Compound  Symmetry  System  Theory  Adsorption energy of COOH by a learned potential, which relaxed the structure [eV]  Adsorption energy of HCOO by a learned potential, which relaxed the structure [eV]  Adsorption energy of COOH less that of HCOO by a learned potential, which relaxed the structure [eV]
orthorhombic Rh<sub>2</sub>PbSi (001)  Pmmn  -  PET-MAD, on a structure that it relaxed and DFT didn't  -0.85  -1.19  0.35
orthorhombic ordered RhSn<sub>0.5</sub>Si<sub>0.5</sub> (001)  Pmmn  -  PET-MAD, on a structure that it relaxed and DFT didn't  -0.78  -1.75  0.97
Rh2GaSi  P21/m  (001) surface  PET-MAD, on a structure that it relaxed and DFT didn't  -1.07  -2.33  1.26
rhombohedral PtGaSi (01-12)  R-3m  -  PET-MAD, on a structure that it relaxed and DFT didn't  -0.87  -1.57  0.70